Ho3Ru3InGa8 (space group Pm-3m)
functional: r²SCAN
elastic shear modulus: 66 GPa
Young's modulus (Y): 169 GPa

LaCo2 (space group I41/amd)
functional: r²SCAN
elastic shear modulus: 27 GPa
Young's modulus (Y): 74 GPa